CuAgAl$_{2}$S$_{2}$Te$_{2}$ [P1, triclinic], ordering with P1 symmetry, 58% of pairs unlike / PBEsol / volume 24 Å^3/atom
zinc-blende cadmium selenide / Stillinger-Weber (force field) (remark: without LO-TO splitting) / highest-frequency Γ mode without LO–TO splitting 260 cm^-1; vs lab value: zone-centre TO phonon 169 cm⁻¹ (zincblende, 300 K)